First-principles data

As on O's site in monoclinic HfO2 (space group P21/c) (charge +2, spin 1/2, on the O site with 3 Hf at a mean 2.08 Å, about C1 symmetry, nucleus: O with 3 Hf at 2.03 to 2.14 Å, 2.67 Å from the atom with the most spin) was studied in hybrid DFT (HSE06) (remark: this charge is never the stable one), where its principal ¹⁷O hyperfine value (smallest in size) equals -8.54 MHz, its principal ¹⁷O hyperfine value (middle in size) equals -8.70 MHz, its principal ¹⁷O hyperfine value (largest in size) equals -27.8 MHz and its core-polarization part of the isotropic ¹⁷O hyperfine coupling equals 5.12 MHz.
Within hybrid DFT (HSE06), a pair made of a nitrogen substitutional on oxygen and a phosphorus substitutional on silicon in alpha-quartz silicon(IV) oxide (charge -1, spin 1/2, about C1 symmetry, nucleus: O with 1 Si at 1.60 Å and 1 P at 1.79 Å, 1.79 Å from the atom with the most spin) (remark: this charge is never the stable one) is found to have a principal ¹⁷O hyperfine value (smallest in size) of -85.1 MHz, a principal ¹⁷O hyperfine value (middle in size) of -86.6 MHz, a principal ¹⁷O hyperfine value (largest in size) of -183 MHz and a core-polarization part of the isotropic ¹⁷O hyperfine coupling of 25.5 MHz.